We ran r2SCAN on Sr3Mg2Al9 in Immm and found that its elastic stiffness C44 is 36.5 GPa, its elastic stiffness C55 is 35.8 GPa and its elastic stiffness C66 is 51.1 GPa.
We ran r2SCAN on HfIrPt2 in P4/mmm and found that its elastic stiffness C11 is 405 GPa, its elastic stiffness C12 is 197 GPa, its elastic stiffness C13 is 201 GPa, its elastic stiffness C33 is 404 GPa, its elastic stiffness C44 is 164 GPa and its elastic stiffness C66 is 153 GPa.